r2SCAN+SOC gives monoclinic Ge2SiAs3 [#12] a hole-band spin splitting of 0.00 meV, a spin-splitting coefficient αVB of 0.00 eV Å, a spin splitting ΔCB of 0.00 meV and a spin-splitting parameter α of the conduction band of 0.00 eV Å.
r2SCAN+SOC gives NH4BAsO4F [Cc] a hole-band spin splitting of 0.00 meV and a spin splitting ΔCB of 0.00 meV.
r2SCAN+SOC gives orthorhombic Zr2N2Se [#71] a hole-band spin splitting of 0.00 meV, a spin-splitting coefficient αVB of 0.00 eV Å, a spin splitting ΔCB of 0.00 meV and a spin-splitting parameter α of the conduction band of 0.00 eV Å.
r2SCAN+SOC predicts that monoclinic (C2H10N2)Br2 [#12] has a hole-band spin splitting of 0.00 meV, a spin-splitting coefficient αVB of 0.00 eV Å, a spin splitting ΔCB of 0.00 meV and a spin-splitting parameter α of the conduction band of 0.00 eV Å.
r2SCAN+SOC gives rhombohedral RbNaGa2Cl8 [#148] a hole-band spin splitting of 0.00 meV, a spin-splitting coefficient αVB of 0.00 eV Å, a spin splitting ΔCB of 0.00 meV and a spin-splitting parameter α of the conduction band of 0.00 eV Å.
r2SCAN+SOC predicts that triclinic FrBrCl3 [#1] has a hole-band spin splitting of 7 meV, a spin-splitting coefficient αVB of 0.07 eV Å and a spin splitting ΔCB of 19 meV.
r2SCAN+SOC predicts that rhombohedral Ca3SnCl8 [#166] has a hole-band spin splitting of 0.00 meV, a spin-splitting coefficient αVB of 0.00 eV Å, a spin splitting ΔCB of 0.00 meV and a spin-splitting parameter α of the conduction band of 0.00 eV Å.
r2SCAN+SOC predicts that monoclinic K2Na3TlBr6 [#12] has a hole-band spin splitting of 0.00 meV, a spin-splitting coefficient αVB of 0.00 eV Å, a spin splitting ΔCB of 0.00 meV and a spin-splitting parameter α of the conduction band of 0.00 eV Å.
r2SCAN+SOC gives monoclinic Rb2AgHCl6 [#14] a hole-band spin splitting of 0.00 meV, a spin-splitting coefficient αVB of 0.00 eV Å, a spin splitting ΔCB of 0.00 meV and a spin-splitting parameter α of the conduction band of 0.00 eV Å.
r2SCAN+SOC predicts that Cs3BO3 [Pbam] has a hole-band spin splitting of 0.00 meV, a spin-splitting coefficient αVB of 0.00 eV Å, a spin splitting ΔCB of 0.00 meV and a spin-splitting parameter α of the conduction band of 0.00 eV Å.
r2SCAN+SOC gives BaMg2Bi2 [I4/mmm] a hole-band spin splitting of 0.00 meV, a spin-splitting coefficient αVB of 0.00 eV Å, a spin splitting ΔCB of 0.00 meV and a spin-splitting parameter α of the conduction band of 0.00 eV Å.
r2SCAN+SOC gives monoclinic Lu(CH3ON)2(HCO2)3 [#5] a hole-band spin splitting of 0.00 meV and a spin splitting ΔCB of 1 meV.